Simulation summary

## YCa<sub>6</sub>Se<sub>8</sub> (I4/mmm), Hf substitutional on Ca, 1/12 substitution
r2SCAN results
substitution energy: -1.07 eV

## Sc4NiIn3 (P4/mmm)
r2SCAN results
cell length a: 3.206 angstrom
unit cell dimension c: 16.08 angstrom